Q: What does DFT-r2SCAN give for ScNb₂O₆ [P2₁/c]?
A: The volume is 11.9 Å³ per atom.